DFT results

* the reaction Al(N(CH3)2)3* → Al(N(CH3)2)2* + N(CH3)2* on Al-terminated θ-CuAl2(001) precovered with 15.9 Al per nm², 1.83 nm² cell: rev-vdW-DF2 (remark: this method missed its lab check on clean surfaces' barriers; the surface itself rearranges) E_TS − E(gas-phase reactant) -1.99 eV, difference in gas-referenced transition-state energy between the covered and clean surfaces (covered − clean) -0.18 eV
* amorphous In-Ga-Zn oxide (In:Ga:Zn = 10:1:1), 18 O atoms (those within 4 Å of the defect) at an O vacancy holding two H (charge 0; as two H on metals; the missing O was bonded to 2 Ga and 1 Zn; nearest metals Ga at 1.6 Å, Ga at 2.1 Å, Zn at 2.1 Å, Ga at 3.2 Å and In at 3.5 Å): r²SCAN (remark: not checked against measurements; a learned potential made the glass; includes a lasting rearrangement of the glass) mean O 1s ΔBE (initial state, same atoms, defective minus defect-free) -0.03 eV
* c-BN, magnesium–vacancy defect pair (MgB–VN), charge +1, spin 1/2, about C3v symmetry, nucleus: B with 4 N at 1.54 to 1.61 Å, 2.36 Å from the atom with the most spin, mean of 3 alike: HSE (remark: in a test radical the isotropic part was over 25% off the all-electron value) smallest-magnitude principal value of the ¹¹B hyperfine tensor 2.57 MHz, principal ¹¹B hyperfine coupling constant with the second-largest absolute value 2.75 MHz, ¹¹B hyperfine tensor eigenvalue of largest magnitude 5.22 MHz, core polarisation term of the ¹¹B isotropic HFCC -0.44 MHz
* the reaction SiH2Cl2* → SiHCl2* + H* on Ni/Si-terminated NiSi(111) precovered with 1.9 Me-amd per nm², 1.54 nm² cell, Me-amd: N,N'-dimethylacetamidinate: rev-vdW-DF2 (remark: not checked against measurements; an adsorbed state may be short-lived; the layer rearranges into a higher form than its reference, and a lower one may exist; the search may have missed a lower arrangement of the layer) Δ_rE for separately adsorbed species -1.15 eV
* a-In-Ga-O (cation ratio In:Ga = 1:5), O atom (bonded to 3 Ga at 1.87 to 1.99 Å), defect-free, melt-quenched sample 7: r²SCAN (remark: such values missed their lab check; a learned potential made the glass) ¹⁷O quadrupolar coupling constant C_Q 3.28 MHz, electric-field-gradient (EFG) asymmetry η 0.16
* Al(CH3)3* + PtF6* → Al(CH3)3F* + PtF5* on Pt(111): r²SCAN+rVV10//rev-vdW-DF2 (remark: the same calculation in rev-vdW-DF2 missed its lab check; a bond is so stretched that an adsorbate may be little more than its pieces; only an estimate, as no saddle converged; the top lies below the separated reactants or products) reaction barrier referenced to the separately adsorbed reactants -0.03 eV
* Al7BN8 (space group Cm), beryllium at the aluminum position (BeAl), ordered alloy, Wyckoff position 4b coordinated by 4 N atoms at 1.90 Å on average, using elemental reservoirs: r²SCAN with HSE06 band edges (remark: not checked against measurements) energy of defect formation with the Fermi level at the gap centre 1.70 eV, lowest-formation-energy charge state at midgap -1 e
* a-In-Zn-O (cation ratio In:Zn = 1:1), Zn atom (bonded to 3 O; to 4 O without the defect; 2.32 Å from the defect) at an O vacancy (charge 0; the missing O was bonded to 1 In and 2 Zn; nearest metals Zn at 1.7 Å, In at 1.8 Å, Zn at 2.3 Å, Zn at 3.4 Å and Zn at 3.5 Å): HSE06 on r²SCAN geometries (remark: such values missed their lab check; a learned potential made the glass; the structure isn't a minimum in HSE06) ⁶⁷Zn NQCC (C_Q) 45.4 MHz
* KNbO3 (perovskite), (110) film coherently strained by 0% in plane, R3m, pseudocubic frame with a ≤ b, monodomain at 0 K and fixed strain: r²SCAN+rVV10 with PBEsol's Born charges and ε∞ (remark: this method missed its lab check; the cell is polar, so this may be a frozen ferroelectric's response; one mode may be slightly unstable) effective dielectric constant perpendicular to the film plane over a ±1 MV/cm field range 34.4, induced out-of-plane polarisation at a field of 1 MV/cm, in the stiffer sense 2.72 μC/cm², dielectric energy storage density under 1 MV/cm perpendicular to the film for the stiffer field sign 1.32 J/cm³
* GaAlAs2 (P-4m2) with Se on 3.12% of the As sites (6.8×10²⁰ cm⁻³), ordered alloy, periodic array of neutral dopants, at the undoped r2SCAN lattice, no spin-orbit coupling: TASK on r²SCAN geometries (remark: not checked against measurements) penetration of the Fermi level into the rigid conduction band of the undoped host filled with as many electrons 0.464 eV, density of states at E_F with the host bands unperturbed and E_F shifted to give the same electron concentration 4.3e+21 per eV per cm³
* amorphous In-Ga oxide (In:Ga = 1:2), O atom (bonded to 3 Ga; 3.24 Å from the defect) at an O vacancy with one H 3.6 Å away (charge -1; as H on metal; the missing O was bonded to 1 In and 2 Ga; the metals nearest to the vacant site are In at 1.5 Å, Ga at 1.7 Å, In at 2.5 Å, Ga at 3.0 Å and Ga at 3.3 Å): r²SCAN (remark: not checked against measurements; a learned potential made the glass; metals trap two of the electrons, and in HSE06 such forms are almost never as stable as charge +1; without the cell's charged background, about 0.2 eV higher per unit of positive charge; with the core hole its sign may differ) initial-state contribution to the O 1s binding energy shift from the average over O atoms in the defect-free film 0.31 eV, initial-state O 1s core-level shift (CLS) from the same atom's binding energy in the pristine structure -0.45 eV
* zinc-blende SiGe (space group F-43m), interstitial vanadium, an ordered alloy, charge +2, spin 3/2, about Td symmetry, nucleus: V with 4 Si at 2.51 Å and 6 Ge at 2.81 to 2.82 Å, part of the defect and with the most spin: HSE (remark: not checked against measurements) vanadium-51 quadrupolar coupling C_Q 0.00 MHz
* GaF3(01-12) at its fivefold site, reaction Ga(C2H5)2* + F* → Ga vacancy + GaF(C2H5)2(g) at a top Ga atom (originally bonded to 5 F), 2.01 nm² cell: HSE06-D3(BJ)//r²SCAN+rVV10 (remark: not checked against measurements; a state may be metastable) energy required for desorption of the etch product 2.46 eV
* a-Ga-Zn-O (cation ratio Ga:Zn = 2:1), O atom (of a hydroxyl; neighbours Ga at 1.84 Å (which has 4 O), Zn at 1.89 Å (4 O); H at 0.987 Å; 0.99 Å from the defect) at interstitial H (charge +1; as a hydroxyl; nearest metals Zn at 2.4 Å, Ga at 2.5 Å, Ga at 2.8 Å, Ga at 2.8 Å and Ga at 2.9 Å), broadening = 1 eV, energy calibrated to expt. ZnO peak: LAK with a full core hole on r²SCAN geometries (remark: such values missed their lab check; a learned potential made the glass; includes a lasting rearrangement of the glass) O K-edge absorption threshold (taken at a cross-section of 0.25 Mb) 534.25 eV, spectral centroid E_c of the oxygen K-edge absorption in the range 528 to 548 eV 539.92 eV, O K-edge XAS peak position (1st of 2 peaks) 537.5 eV, O K-edge NEXAFS peak energy (2nd peak out of 2) 539.3 eV
* the reaction SiH3Cl* → SiH2Cl* + H* on Si-terminated NbSi2(10-12) precovered with 13.7 Si per nm², 1.53 nm² cell: RPBE//rev-vdW-DF2 (remark: not checked against measurements; the surface itself rearranges; the layer has a lower arrangement that the search missed) Δ_rE for separately adsorbed species -1.00 eV
* wurtzite GaN, fluorine–zinc defect pair (FN–ZnGa), charge 0, spin 1/2, about C1 symmetry, nucleus: Ga with 3 N at 1.95 to 1.96 Å, with the most spin: HSE (remark: this charge is never the stable one; the isotropic part lacks core polarization) ⁶⁹Ga principal hyperfine coupling constant (smallest in magnitude) 2087 MHz, middle principal value of A(⁶⁹Ga) by magnitude 2088 MHz, largest-magnitude principal value of the ⁶⁹Ga hyperfine tensor 2350 MHz